Within r2SCAN+rVV10, hexagonal CdS (0001)A with an YbPd (111) overlayer (remark: this method failed a lab check: work of separation) is found to have a work of separation of 1.94 J/m².
SiO2(amorphous)/HfO2(largely crystalline) with a layer of 75% Li–25% Al mixed oxide was studied in r2SCAN with HSE06's opening (remark: a learned potential made the glass), where its calculated slab gap equals 4.957 eV.